Crystal & Space group & System & Method & Result \\
\hline
Au-Ag-In compound Au3Ag2In2 & #12 & (100)-oriented surface, 9.2 Å thick & r²SCAN & density of states within about 0.2 eV of the Fermi energy 0.308 states/eV per atom \\
Pd-Cu-Zn-Al compound PdCuZnAl & #99 & substitutional Ga on the Zn site, 1 in every 8 substituted & r2SCAN-L & density of states within about 0.4 eV of the Fermi energy 0.276 states/eV per atom \\